Calculated properties

crystal, space group, case, method, remark, result
ZrIrAs, P42/mmc, -, HSE06, -, "near-Fermi-level density of states (DOS, window half-width ≈ 0.4 eV) 0.485 states/eV per atom"
LaMnSi2, Cmcm, -, SevenNet-0 (machine-learned potential), -, bulk modulus B 99 GPa
InGa2AlAs4, Pm, -1.5% strain applied along the [100] axis, PET-OMat-S (machine-learned potential), -, strain energy per atom 1.575 meV atom⁻¹; uniaxial tensile stress (negative in compression) -1.317 GPa
Co3Pt2PdNi2, Pmmm, -1.2% uniaxial strain along [001], EAM (force field), -, strain energy per atom 0.503 meV atom⁻¹; uniaxial tensile stress (negative in compression) -1.062 GPa
TiPt3Al5, Imm2, +1% strain applied along the [100] axis, r2SCAN, -, maximum first-shell Ti–neighbour separation r_max 2.573 Å; ⟨ε_⊥⟩ -0.323 %
Nb3MoN3, Immm, -, r2SCAN+rVV10, -, "near-Fermi-level density of states (DOS, window half-width ≈ 0.2 eV) 0.326 states/eV per atom"
HfZrLiCuSn4, Pmm2, -, optB86b-vdW, -, E_f -0.35 eV atom⁻¹
WMn2Ge, P4/mmm, under biaxial strain of +2.25% in the (001) plane, WC, -, atomic volume 12.9 Å³ per atom
hafnium oxysulfide, P2_13, +3% strain applied along the [001] axis, optB88-vdW, -, computed minimum direct band gap 3.364 eV
In2GaAlN4, Imm2, -, TPSSh, -, computed band gap 1.02 eV
InTlF6, P-3, -, PBEsol, doubtful, directional harmonic mean hole mass ⟨1/m_h*⟩⁻¹ 2.934 m_0
SrNiPdGeSi, Pma2, -, MACE-MPA-0 (machine-learned potential), -, bulk modulus B 87 GPa
Na2MnTeO6, R3, "spin-polarized, FM", vdW-DF-cx, doubtful: it includes the strain energy of another functional's geometry, E_f -1.67 eV atom⁻¹
CaAu5Ga2, Immm, on the lattice of CaAu5Si2, rev-vdW-DF2, -, "near-Fermi-level density of states (DOS, window half-width ≈ 0.2 eV) 0.434 states/eV per atom"
CuPt-ordered Ga2PAs, R3m, at 2 GPa, CHGNet 0.3.0 (machine-learned potential), without LO-TO splitting, highest optical phonon frequency at Γ 274 cm-1
SnGeO3, Cmcm, -, N12-SX, doubtful, computed minimum direct band gap 0.999 eV